## Ca₄BaTe₅ [I4/mmm, #139]
PET-OMAD-S (machine-learned potential) results
heat of formation: -1.63 eV per atom

## Ge₅SSe₃Te [R3m, #160]
HSEsol results
computed band gap: 0.47 eV